DFT results

Formula; Symmetry; System; Functional; Remark; Result
silicon-I; -; C interstitial paired with Ge on a lattice site, charge +1, spin 1/2, about Cs symmetry, nucleus: Ge with 4 Si at 2.41 to 2.50 Å, part of the defect, 3.81 Å from the atom with the most spin; PBEsol on HSE06 geometries; sensitive to the k-mesh; integrated spin magnetization in the atom's Voronoi volume 0.002 electrons
3C-SiC; F-43m; vacancy of Si next to interstitial H, 3C polytype, charge -1, spin 1, about C3v symmetry, nucleus: Si with 4 C at 1.88 to 1.89 Å, 4.65 Å from the atom with the most spin, mean of 6 alike; HSE06; -; "integrated spin magnetization in the atom's Voronoi volume 0.004 electrons; local p-channel spin population (PAW-sphere projection) 0.002 electrons; d-orbital spin population in the atom's PAW sphere 0.001 electrons"